Calculated properties

hydroxylated m-HfO<sub>2</sub>(-111) slab with 2.3 singly coordinated and 2.3 bridge-bonded OH groups per nm² of surface, surface O atom (bonded to H and Hf, and to Zr of the adsorbate; 0.1 Å above the adsorbate-free surface's top heavy atom) beside the adsorbed product of the step O-H* + ZrCl4 → O-ZrCl3* + HCl, adsorbate coverage of 0.76 per nm² by r²SCAN on r²SCAN+rVV10 geometries (remark: the product may have lower forms) => Bader atomic charge q(O) in the electronic ground state -1.34 e, Bader atomic charge q(O) in the core-hole final state, hole charge counted -0.84 e
α-SnO, oxygen divacancy (VO–VO), charge +2, atom: O with 4 Sn at 2.17 to 2.36 Å, 2.5 Å from the defect by r2SCAN (remark: the vacancy's electrons may be shared out unevenly) => ground-state q<sub>Bader</sub>(O) -1.31 e, shift in the QTAIM atomic charge of O from its value in the defect-free crystal 0.01 e
4H-SiC(0001):H (one H on every first-layer Si), O atom (in OH; bonded to H, and to Si of the surface; donating an H bond to O) of reacted H2O2 (split into OH (with H from the slab, on Si) and H2O (with no bond to the surface)), adsorbate coverage of 1.02 per nm² by r²SCAN on r²SCAN+rVV10 geometries (remark: other products may be lower) => Bader atomic charge q(O) in the electronic ground state -1.51 e, Bader atomic charge q(O) in the core-hole final state, hole charge counted -0.88 e, adsorbate's uptake of Bader electrons in response to core ionisation (overstates the charge transfer) 0.20
monoclinic ordered Hf<sub>0.5</sub>Zr<sub>0.5</sub>O<sub>2</sub> [Pc, monoclinic], vacancy-magnesium pair (VO–MgHf), polar orthorhombic, layer-by-layer Hf/Zr ordering on (001), defect charge 0, O site (nearest neighbors: 2 Hf at 2.04–2.13 Å, 1 Zr at 2.17 Å) by r2SCAN => Bader partial charge q on one oxygen atom lying 2.0 Å from the defect center -1.38 e, O Bader charge averaged over 2 atoms located 2.4 Å from the center of the defect -1.35 e, Bader partial charge q on one oxygen atom lying 2.5 Å from the defect center -1.36 e, O Bader charge averaged over 2 atoms located 2.8 Å from the center of the defect -1.35 e, Bader partial charge q on one oxygen atom lying 3.1 Å from the defect center -1.33 e, Bader partial charge q on one zirconium atom lying 3.2 Å from the defect center 2.63 e
hexagonal GeO<sub>2</sub>, missing germanium atom (VGe), charge 0, atom: O with 2 Ge at 1.72 to 1.73 Å, 2.5 Å from the defect by r2SCAN => ground-state q<sub>Bader</sub>(O) -1.28 e, shift in the QTAIM atomic charge of O from its value in the defect-free crystal -0.02 e
silanol-terminated SiO<sub>2</sub> (α-cristobalite, (101) face) with 4.9 single ≡Si–OH sites per nm², O atom (in C2H6InO3; bonded to 2 O) of the adsorbed product of the step O-InMe2* + O3 → O-InMe(OOOMe)* (earlier: InMe3 binds at O-H and loses Me as CH4), adsorbate coverage of 0.61 per nm² by r²SCAN on r²SCAN+rVV10 geometries (remark: the product may have lower forms) => Bader atomic charge q(O) in the electronic ground state -0.07 e, Bader atomic charge q(O) in the core-hole final state, hole charge counted 0.02 e, adsorbate's uptake of Bader electrons in response to core ionisation (overstates the charge transfer) 0.12
beta-Ga<sub>2</sub>O<sub>3</sub>, vacancy-carbon pair (VO–CO), charge +2, on the O site with 4 Ga at 1.87 to 2.08 Å and the O site with 3 Ga at 1.84 to 1.94 Å, atom: O with 1 C at 1.57 Å and 2 Ga at 1.94 to 1.96 Å, 1.6 Å from the defect by r2SCAN => ground-state q<sub>Bader</sub>(O) -1.17 e, shift in the QTAIM atomic charge of O from its value in the defect-free crystal 0.13 e
Mo(110) slab with a p(2×1) array of O adatoms in threefold-coordinated hollows (½ monolayer), surface O atom (bonded to 3 Mo, and to Zr of the adsorbate; 0.1 Å above the adsorbate-free surface's top heavy atom; one of 2 alike) beside intact adsorbed Zr(NMe2)4, adsorbate coverage of 0.89 per nm² by r²SCAN on r²SCAN+rVV10 geometries (remark: partly dissociated, with a bond stretched by over 18%) => Bader atomic charge q(O) in the electronic ground state -1.21 e, Bader atomic charge q(O) in the core-hole final state, hole charge counted -0.81 e